RPBE ΔSCF on r2SCAN+rVV10 geometries gives a surface Co atom (bonded to 9 Co, and to In of the adsorbate; level with the adsorbate-free surface's top heavy atom; one of 2 alike) beside the adsorbed product of the step InMe3 → InMe2* + Me* on bare Co(0001) (coverage 1.19 per nm²) (remark: its lab check passed, but had no case like this; its calibration, in a metal, may not carry over; the product may have lower forms; about the mean of a spin-split line) a Co 2p3/2 binding energy (referenced to the Fermi level, calibrated to one measured line) of 778.18 eV.